First-principles data

Task: estimate the HSE06 on r²SCAN geometries result for a Zn atom (bonded to 4 O; 3.52 Å from the defect) at interstitial H (charge -1; as H on metal; nearest metals Zn at 1.7 Å, Zn at 1.7 Å, Zn at 2.6 Å, Zn at 2.7 Å and Zn at 2.9 Å) in a-In-Zn-O (cation ratio In:Zn = 1:2) (remark: such values missed their lab check; a learned potential made the glass; usually not the lowest form at this charge; includes a lasting rearrangement of the glass).
Answer: quadrupole coupling C_Q of ⁶⁷Zn 25.4 MHz